| Formula | Symmetry | Case | Method | Surface energy σ [J/m^2] |
|---|---|---|---|---|
| MgZr3Zn4 | I4/mmm | (0 0 1) facet | r2SCAN | 1.59 |
| Sr2FeAl3O8 | P21 | (1 1 0) facet | r2SCAN | 1.36 |
| Mo6Fe7 μ phase | - | (0001) facet | r2SCAN | 2.86 |
| Tm2Mn12InSn11 | P-6m2 | (0001) surface | r2SCAN | 0.87 |
| Mn2AlSi | I4/mmm | (2 1 3) facet | r2SCAN | 1.67 |
| Co2TiSi | Fm-3m | (111) surface | r2SCAN | 2.75 |
| NaAgCdS2 | P3m1 | (11-22) facet | r2SCAN+rVV10 | 0.59 |
| MgRh2P | Pnma | (1 0 1) facet | r2SCAN | 1.50 |